[LAK on r2SCAN geometries] amorphous InGaZnO4 (cooled at 3 K/ps), O atom (bonded to 1 Ga and 2 Zn; to 2 Ga and 2 Zn without the defect; 2.87 Å from the defect) at an O vacancy (charge +2; the missing O was bonded to 1 In, 1 Ga and 1 Zn; nearest metals Ga at 2.2 Å, In at 2.3 Å, Zn at 2.3 Å, Zn at 2.7 Å and Zn at 3.2 Å) (remark: such values missed their lab check; a learned potential made the glass): quadrupole coupling C_Q of ¹⁷O = -3.78 MHz